Computed values

CH₃C(CH₂)N adsorbed on the Ni/Si-terminated NiSi(111) surface; rev-vdW-DF2; d_min(C–Si), adsorbate C to surface Si 1.97 Å; d_min(N–Si), adsorbate N to surface Si 1.78 Å; d_min(N–Ni), adsorbate N to surface Ni 1.97 Å; intra-adsorbate C–H bond length 1.10 Å; d_max(C-C) within the adsorbate 1.50 Å; intra-adsorbate C–N bond length 1.30 Å
CHNH₂ on Si-terminated NiSi₂(111); rev-vdW-DF2; d_min(C–Si), adsorbate C to surface Si 1.85 Å; intra-adsorbate C–H bond length 1.10 Å; intra-adsorbate C–N bond length 1.33 Å; longest N–H bond in the adsorbed species 1.03 Å
C2H2 adsorbed on Si-terminated tetragonal MoSi2(112) precovered with 7.3 Si per nm², 1.24 nm² cell; rev-vdW-DF2 (remark: the surface itself rearranges; the layer rearranges into a lower form than its reference; the search may have missed a lower arrangement of the layer); d_min(C–Si), adsorbate C to surface Si 1.87 Å; intra-adsorbate C–H bond length 1.10 Å; d(C–C) in the adsorbate 1.35 Å
trifluoroacetylacetone (enol) adsorbed on bare CoSi2(111), ending in a Si-Co-Si trilayer, coverage 0.91 per nm², intact; r²SCAN+rVV10 (remark: distant slab atoms move, so it may depend on the cell's size); d_min(C_ads-Si_surf) 2.04 Å; d_min(O_ads-Si_surf) 1.72 Å